DFT results

Formula, Space group, Case, Theory, PBEsol rms displacement of Ba along one axis at 298 K [Å]
BaHg2Pb2, #139, element: Ba, "PBEsol, harmonic", 0.147